Computed values

| formula | space group | system | theory | remark | net spin magnetization integrated over the cell [μB] | max. atomic spin moment ms [μB] |
|---|---|---|---|---|---|---|
| B2NP | Cm | Zn substituting for B (site 4 of 6), 5.56% Zn | PBE | doubtful | 0.332 | 0.070 |
| Si₂CSn | R3m, #160 | neutral vacancy on the Sn sublattice, supercell of 28 atoms | MS2 | - | 2 | 0.297 |
| Al₃AsSb₂ | P4̄m2, #115 | neutral Al self-interstitial, supercell of 24 atoms | revTPSS | doubtful | 0.219 | 0.008 |
| MgV₂O₆ | C2/m, #12 | N on the O site (3-fold site), x_N = 8.33% | PBEsol | - | 1 | 0.524 |
| Al₄PAsSb₂ | R3m, #160 | neutral vacancy on the As sublattice, supercell of 32 atoms | PBEsol+D3 | doubtful | 0.000 | 0.000 |
| Co₃Zn₂O₈ | P6₃mc, #186 | Mg on the Zn site (4-fold site), on 1 of 4 sublattice sites | r2SCAN | - | 6.001 | 0.688 |
| ordered W₀.₇₅Mo₀.₂₅O₃ | Cm, #8 | N on the O site (site 6 of 7), x_N = 8.33% | PBEsol | - | 1 | 0.430 |
| ordered Hf₀.₅Zr₀.₅O₂ | P4̄m2, #115 | Bi on the Hf site, x_Bi = 25% | PBE | - | 1 | 0.202 |
| Mg2SSe | R3m | Sb substituting for Mg (next to 3 S and 1 Se), 1 in 14 | PBEsol | - | 0.999 | 0.256 |
| In₂GaAlP₄ | P3m1, #156 | Pb on the Ga site, on 1 of 4 sublattice sites | LDA | doubtful | 0.004 | 0.002 |
| ordered AlSe₀.₈₇₅S₀.₁₂₅ | Cm, #8 | Si on the Al site (site 8 of 8), on 1 of 16 sublattice sites | HSE06 | doubtful | 0.500 | 0.017 |
| MgZnSi₂O₆ | R3, #146 | Li on the Mg site, on 1 of 4 sublattice sites | WC | - | 0.999 | 0.056 |
| wurtzite AlN | - | neutral vacancy on the N sublattice, supercell of 36 atoms | PBE | - | 1 | 0.268 |
| SrMnSbF | P4/nmm, #129 | Al on the Mn site, on 1 of 8 sublattice sites | PBEsol | doubtful: the moment doesn't fit the electron count, so bands are partly filled on this k-mesh | 4.219 | 3.554 |
| ordered Mg₀.₂₅Zn₀.₇₅O | P4̄3m, #215 | Cu on the Zn site, x_Cu = 16.7% | PBE | - | 1 | 0.562 |
| GaSc₃O₆ | R3̄, #148 | Pb on the Sc site (site 1 of 2), on 1 of 12 sublattice sites | PBE | - | 1 | 0.155 |
| ordered Ga₀.₅Al₀.₅P | P3m1, #156 | Pb on the Al site (site 2 of 3), on 1 of 9 sublattice sites | PBEsol+D3(BJ) | doubtful | 0.042 | 0.005 |
| In₂GaN₃ | Imm2, #44 | neutral vacancy on the Ga sublattice, supercell of 30 atoms | LDA | - | 2.996 | 0.557 |
| LiHS | Pmc2₁, #26 | Mn on the Li site, x_Mn = 12.5% | PBEsol | - | 4 | 3.457 |
| ordered In₀.₅Ga₀.₅P | P3m1, #156 | Cd on the Ga site (site 3 of 3), x_Cd = 11.1% | PBE | doubtful | 0.309 | 0.028 |
| Li₂AgCl₃ | Immm, #71 | neutral Cl self-interstitial, supercell of 30 atoms | PBE | doubtful | 1 | 0.157 |
| CdZnSSe | P3m1, #156 | N on the S site, at a (0001) biaxial strain of -1% (ordered structure's axes), site fraction 1/9 | PBE+D3 | doubtful | 0.000 | 0.000 |
| ordered Hf₀.₂₅Zr₀.₇₅O₂ | I4̄2m, #121 | neutral Cu interstitial defect, supercell of 24 atoms | PBE | - | 1 | 0.071 |
| ordered Sn₀.₂Si₀.₈C | P3m1, #156 | neutral vacancy on the Sn sublattice, supercell of 40 atoms | r2SCAN+rVV10 | doubtful: the moment doesn't fit the electron count, so bands are partly filled on this k-mesh | 1.124 | 0.387 |